When the (010) surface of Sc<sub>3</sub>Co<sub>2</sub>Si<sub>3</sub> (Cmcm, #63) (slab: large) is calculated with learned potential, on a structure that it relaxed and DFT didn't, the adsorption energy of H2O by a learned potential, on a structure that it relaxed and DFT didn't is -0.96 eV, the adsorption energy of NH3 by a learned potential, on a structure that it relaxed and DFT didn't is -1.17 eV and the adsorption energy of H2O less that of NH3 by a learned potential, on a structure that it relaxed and DFT didn't is 0.21 eV.
We ran learned potential, on a structure that it relaxed and DFT didn't on the (111) surface of Ni<sub>8</sub>Pt<sub>8</sub>B (I4/mmm, #139) (slab: large) and found that its adsorption energy of H2O by a learned potential, on a structure that it relaxed and DFT didn't is -0.77 eV, its adsorption energy of NH3 by a learned potential, on a structure that it relaxed and DFT didn't is -1.63 eV and its adsorption energy of H2O less that of NH3 by a learned potential, on a structure that it relaxed and DFT didn't is 0.86 eV.